4H-SiC/SiO₂ heterostructure formed on the polar faces, C atom (bonded to 4 Si at 1.86 to 1.90 Å; 3.2 Å from the defect's centre; 0.7 Å into the 4H-SiC from the interface at the C face (000-1) of 4H-SiC) at Si on C's site (charge 0; 0.4 Å into the 4H-SiC from the interface at the C face (000-1) of 4H-SiC) in a stack by HSE06 ΔSCF (remark: atoms' shifts narrowly missed their lab check; one small model of the interface) => C 1s binding energy minus its average over interior sites of the 4H-SiC without the defect 0.09 eV
zinc-blende GaP (space group F-43m), Zn on Ga's site next to interstitial H, charge -1, spin 1/2, about Cs symmetry, nucleus: H with 1 P at 1.51 Å, part of the defect, 4.08 Å from the atom with the most spin by DD-PBE0 on HSE06 geometries (remark: this charge is never the stable one) => isotropic ¹H HFCC a_iso 377 MHz, ¹H anisotropic hyperfine constant b (A∥ = a + 2b) 0.86 MHz, local spin population from Voronoi analysis 0.195 electrons